Compound	Space group	Method	Remark	Energy of mixing ΔE$_{mix}$ (reference states: Cd$_{3}$In$_{2}$GeO$_{8}$ and Cd$_{3}$Ga$_{2}$GeO$_{8}$, both in space group Cm) [meV/atom]
monoclinic Cd$_{3}$InGaGeO$_{8}$	Cm	GGA-PBEsol	doubtful: it includes the strain energy of another functional's geometry	18.92